Calculations on the reaction HfCl4 → HfCl3* + Cl* at a full inhibitor layer of pyridine (bound by pyridine → C5H4N* + ½ H2; 4.6 per nm²) on pristine Mo(110) (cell footprint 1.54 nm²) with r2SCAN+rVV10 yield a Bader net atomic charge of the reacting Mo at the saddle point of 0.34 e, a Bader net atomic charge of the reacting Hf at the saddle point of 2.20 e and a Bader net atomic charge of the reacting Cl at the saddle point of -0.65 e.